We ran transition-state theory on HSE06-D3(BJ)//r2SCAN+rVV10 on bis(ethylcyclopentadienyl)ruthenium adsorbed on a full inhibitor layer of phenol (bound by phenol → C6H5O* + H*; 1.7 per nm²) on a-Si₃N₄ surface bearing 4.3 NH₂ groups and 4.3 NH groups per nm² (supercell area of 1.16 nm²) (remark: not checked against measurements; one patch of a glass that a learned potential made; the slab has a lower form; with estimated vibrations) and found that its Arrhenius activation energy of molecular desorption at 250 °C is 1.09 eV, its log10 of the molecular desorption rate constant in s⁻¹ at 150 °C is 5.3, its log10 of the molecular desorption rate constant in s⁻¹ at 250 °C is 7.8 and its log10 of the molecular desorption rate constant in s⁻¹ at 350 °C is 9.4.
When the reaction Hf(NMe2)4 → Hf(NMe2)3* + NMe2* (Hf(NMe2)4 = tetrakis(dimethylamido)hafnium) at a full inhibitor layer of acetone (bound by acetone → C3H5O* + ½ H2; 4.7 per nm²), less one molecule per cell, on clean W(110) surface (1.48 nm² slab cell, gas phase at 10 Pa) is calculated with transition-state theory on rev-vdW-DF2//r2SCAN+rVV10 (remark: not checked against measurements; from a constrained structure, not a true saddle; the product can fall back, so it assumes a further step that takes 1 s; with estimated vibrations), the common logarithm of the net per-site reaction rate in s⁻¹ at 150 °C, competition from other reactions ignored is -16.3, the common logarithm of the net per-site reaction rate in s⁻¹ at 250 °C, competition from other reactions ignored is -16.9 and the common logarithm of the net per-site reaction rate in s⁻¹ at 350 °C, competition from other reactions ignored is -17.4.
When the reaction O-H* + Cu(dmap)2 → O-Cu(dmap)* + Hdmap (Cu(dmap)2 = bis(1-dimethylamino-2-propoxo)copper) at a full inhibitor layer of (dimethylamino)trimethylsilane (bound by SiMe3(NMe2) + H* → SiC3H9* + C2H7N; 2.8 per nm²), less one molecule per cell, on a-SiO₂ (4.1 OH/nm²) (1.45 nm² slab cell, gas phase at 10 Pa) is calculated with transition-state theory on optB88-vdW//r2SCAN+rVV10 (remark: not checked against measurements; an unconfirmed saddle; one patch of a glass that a learned potential made; the slab has a lower form; with estimated vibrations), the common logarithm of the net per-site reaction rate in s⁻¹ at 150 °C, competition from other reactions ignored is 0.3, the common logarithm of the net per-site reaction rate in s⁻¹ at 250 °C, competition from other reactions ignored is 0.6 and the common logarithm of the net per-site reaction rate in s⁻¹ at 350 °C, competition from other reactions ignored is 0.0.
When MoO2Cl2 adsorbed on a full inhibitor layer of aniline (bound by aniline → C6H6N* + ½ H2; 3.3 per nm²), less one molecule per cell, on clean Ru(101̄0) surface (supercell area of 0.92 nm²) is calculated with transition-state theory on r2SCAN+rVV10 (remark: not checked against measurements; r2SCAN+rVV10's magnetism here may be an artefact; with estimated vibrations), the Arrhenius activation energy of molecular desorption at 400 °C is 2.45 eV, the lg(A/s⁻¹) for desorption of the undissociated molecule, T = 400 °C is 17.4, the log10 of the molecular desorption rate constant in s⁻¹ at 250 °C is -6.2, the log10 of the molecular desorption rate constant in s⁻¹ at 400 °C is -0.9 and the log10 of the molecular desorption rate constant in s⁻¹ at 550 °C is 2.4.
We ran r2SCAN+rVV10 on the reaction Ge2H6 → GeH2(GeH3)* + H* on a-HfO₂ (6.7 OH/nm²) (supercell area of 1.19 nm²) (remark: this method missed its lab check on barriers; one patch of a glass that a learned potential made; other bonds change too) and found that its reaction barrier from the adsorbed state is 1.44 eV and its ΔE_TS (vs. separated reactants) is 0.81 eV.
We ran transition-state theory on optB88-vdW//r2SCAN+rVV10 on the reaction hexyne → C6H10* (in which its C bonds to the surface's O; hexyne = 3-hexyne) on disordered RuO2 layer on Ru(0001), with 3.8 OH per nm² (a model of ruthenium's native oxide) (1.57 nm² cell, gas at 10 Pa) (remark: r2SCAN+rVV10 missed its lab check on sticking probabilities; its electronic state is in doubt; one patch of a glass that a learned potential made; with estimated vibrations) and found that its log10 of the first-order rate constant for reaction of the adsorbed species, in s⁻¹, at 250 °C is 5.5.
When the reaction C5H13O2Si* + H2O → C5H14O3Si + H* at a full inhibitor layer of trimethoxy(propyl)silane (bound by Si(nPr)(OMe)3 → SiC5H13O2* + CH3O*; 1.7 per nm²) on clean (100)-oriented TiN surface (supercell area of 1.78 nm²) is calculated with r2SCAN+rVV10 (remark: this method missed its lab check on layers' densities and losses; its electronic state is in doubt; other bonds change too), the ΔE_rxn (separated reactants → adsorbed products) is -0.02 eV and the energy required to desorb the gaseous product is 1.36 eV.
We ran transition-state theory on optB88-vdW//r2SCAN+rVV10 on the reaction [C4H9S]* + MoO2Cl2 → Cl* + [C4H9S]MoO2Cl* at a full inhibitor layer of butanethiol (bound by BuSH + OH* → C4H9S* + H2O; 3.0 per nm²) on hydroxylated monoclinic ZrO₂(1̄11) with 4.5 bridging OH nm⁻² (1.33 nm² slab cell, gas phase at 10 Pa) (remark: not checked against measurements; from a constrained structure, not a true saddle; in the adsorbed product the ligand only bridges to the surface; no saddle was found; the product can fall back, so it assumes a further step that takes 1 s; with estimated vibrations) and found that its common logarithm of the net per-site reaction rate in s⁻¹ at 250 °C, competition from other reactions ignored is 1.7, its common logarithm of the net per-site reaction rate in s⁻¹ at 400 °C, competition from other reactions ignored is 1.1 and its common logarithm of the net per-site reaction rate in s⁻¹ at 550 °C, competition from other reactions ignored is -1.5.